Simulation summary

HSE03+SOC predicts that the (110) surface plane of Rb$_2$TaF$_2$Br$_4$ [C2/m] (d$_{slab}$ = 11.9 Å) has a DOS within ~0.2 eV of E$_F$ of 0.526 states/eV per atom.
DFT (r2SCAN) predicts that the (100) surface plane of intermetallic CaRhBi [Pnma] (d$_{slab}$ = 7.3 Å) has a DOS within ~0.2 eV of E$_F$ of 0.469 states/eV per atom.
DFT (r2SCAN) gives the (0001) surface plane of intermetallic Fe$_6$Ga [R-3m] (d$_{slab}$ = 17.1 Å) a DOS within ~0.2 eV of E$_F$ of 0.509 states/eV per atom and a highest spin moment of any atom of 3.216 Bohr magnetons.
DFT-LDA predicts that the copper hafnium phosphide Cu$_2$HfP$_2$ [P-3m1] has a DOS within ~0.2 eV of E$_F$ of 0.134 states/eV per atom.
OFR2 gives the yttrium scandium antimonide YSc$_2$Sb$_3$ [I4/mmm] a DOS within ~0.2 eV of E$_F$ of 0.143 states/eV per atom.
hybrid DFT (HSE06) gives the (010) surface plane of Sc$_6$GeSe$_2$S$_3$ [C2/m] (d$_{slab}$ = 11.2 Å) a DOS within ~0.2 eV of E$_F$ of 0.361 states/eV per atom.
HISS predicts that the (100) surface plane of intermetallic Ti$_3$Au$_4$Al [I4/mmm] (d$_{slab}$ = 8.8 Å) has a DOS within ~0.2 eV of E$_F$ of 0.342 states/eV per atom, a spin polarization P close to the Fermi level of -4.39 % and a highest spin moment of any atom of 1.553 Bohr magnetons.
DFT (PBEsol) gives the (110) surface plane of intermetallic HfNbIn [I4mm] (d$_{slab}$ = 22.6 Å) a DOS within ~0.2 eV of E$_F$ of 1.253 states/eV per atom.
DFT (r2SCAN) predicts that the (10-10) surface plane of intermetallic IrRh$_2$NiAl$_4$ [R-3m] (d$_{slab}$ = 6.0 Å) has a DOS within ~0.2 eV of E$_F$ of 0.269 states/eV per atom.
DFT (PBEsol) predicts that the (10-10) surface plane of intermetallic Nb$_3$V$_3$Pt$_2$ [R32] (d$_{slab}$ = 10.1 Å) has a DOS within ~0.2 eV of E$_F$ of 1.313 states/eV per atom.
optB88-vdW predicts that the (001) surface of Au3Ag2Zn2 [C2/m] (18.9 Å film) has a DOS within ~0.2 eV of E$_F$ of 0.296 states/eV per atom.
DFT (PBEsol) predicts that the (10-10) surface plane of intermetallic Mg$_3$RhAg$_2$ [P-3m1] (d$_{slab}$ = 3.9 Å) has a DOS within ~0.2 eV of E$_F$ of 0.326 states/eV per atom.
TASK gives Ti4InC2P [P-6m2] a DOS within ~0.2 eV of E$_F$ of 0.444 states/eV per atom.
DFT (r2SCAN) gives a thin (11-20)-oriented layer of Sc$_2$AsSe (approx. thickness: 10 Å, orientation: {110} (parent cubic basis), substitution: Bi for outermost Sc) a DOS within ~0.2 eV of E$_F$ of 0.263 states/eV per atom.
DFT (PBEsol) predicts that the (100) surface plane of strontium gold phosphide SrAu$_2$P [I-4m2] (d$_{slab}$ = 8.7 Å) has a DOS within ~0.2 eV of E$_F$ of 0.341 states/eV per atom.
DFT (PBEsol) gives the (100) surface of Hf2Nb2CN2 [Imm2] (11.0 Å film) a DOS within ~0.2 eV of E$_F$ of 0.441 states/eV per atom.
rVV10 gives the (100) surface plane of niobium tungsten silicide Nb$_2$WSi$_2$ [P4/mbm] (d$_{slab}$ = 9.8 Å) a DOS within ~0.2 eV of E$_F$ of 0.547 states/eV per atom.
HSEsol predicts that the (100) surface plane of strontium palladium silicide SrPdSi$_3$ [I4mm] (d$_{slab}$ = 6.4 Å) (remark: doubtful) has a DOS within ~0.2 eV of E$_F$ of 0.334 states/eV per atom.
DFT (r2SCAN) predicts that a thin (0001)-oriented layer of intermetallic Cu$_2$Sn$_3$ (around 13 angstroms thick, outermost tin swapped out for aluminum) (remark: doubtful) has a DOS within ~0.2 eV of E$_F$ of 0.483 states/eV per atom.
mBEEF gives the tantalum molybdenum nitride TaMoN$_2$ [P-3m1] a DOS within ~0.2 eV of E$_F$ of 0.384 states/eV per atom and an avg. Fermi velocity v$_F$ of 6.332 10⁵ m/s.
DFT (r2SCAN) gives the (10-10) face of LaScCu4 [P6/mmm, hexagonal] (14.6 Å thick layer) a DOS within ~0.2 eV of E$_F$ of 0.623 states/eV per atom.
BEEF-vdW gives the (010) surface of AuCu4 [Immm] (7.1 Å film) a DOS within ~0.2 eV of E$_F$ of 0.294 states/eV per atom.
DFT (PBEsol) predicts that a thin (110)-oriented layer of intermetallic Sr$_2$PdAg (around 13 angstroms thick, outermost silver swapped out for lithium) (remark: doubtful) has a DOS within ~0.2 eV of E$_F$ of 0.577 states/eV per atom.
hybrid DFT (HSE06) gives the (10-10) surface plane of lanthanum nickel aluminum germanide LaNiAl$_4$Ge$_2$ [R-3m] (d$_{slab}$ = 5.9 Å) a DOS within ~0.2 eV of E$_F$ of 0.357 states/eV per atom.
GAM gives ZrPd2Si2 [Cmc21] a DOS within ~0.2 eV of E$_F$ of 0.391 states/eV per atom.
DFT (PBEsol) gives the (10-10) surface plane of lanthanum gold aluminum silicide La$_3$AuAl$_3$Si$_2$ [P-62m] (d$_{slab}$ = 6.2 Å) a DOS within ~0.2 eV of E$_F$ of 0.434 states/eV per atom.
DFT (r2SCAN) predicts that the (100) surface plane of intermetallic PdAu$_4$Ag$_3$ [I4/mmm] (d$_{slab}$ = 8.1 Å) has a DOS within ~0.2 eV of E$_F$ of 0.282 states/eV per atom.
hybrid DFT (HSE06) gives a thin (110)-oriented layer of intermetallic ScNi (around 9 angstroms thick, outermost nickel swapped out for copper) a DOS within ~0.2 eV of E$_F$ of 0.722 states/eV per atom.
DFT (r2SCAN) predicts that NpOSe [P4/nmm] (remark: doubtful) has a DOS within ~0.2 eV of E$_F$ of 0.915 states/eV per atom and a spin polarization P close to the Fermi level of 98.77 %.
DFT (PBEsol) gives the (010) surface plane of intermetallic NbCuSn [Pnma] (d$_{slab}$ = 7.8 Å) a DOS within ~0.2 eV of E$_F$ of 0.571 states/eV per atom.
DFT (PBEsol) gives intermetallic Rh$_2$AgSn$_4$ [R-3m] a DOS within ~0.2 eV of E$_F$ of 0.415 states/eV per atom, an arithmetic mean of the Voigt and Reuss shear moduli of 33.86 GPa, a Hill Young's modulus E$_H$ of 91.60 GPa, a C$_{11}$ of 137.4 GPa, a C$_{12}$ of 93.85 GPa and a C$_{13}$ of 73.16 GPa.
BEEF-vdW gives a thin (10-10)-oriented layer of intermetallic Nb$_2$Co$_3$Sn (thickness: approx. 9 Å, indexing: ordered cell, substitution: Rh for outermost Co) a DOS within ~0.2 eV of E$_F$ of 1.327 states/eV per atom.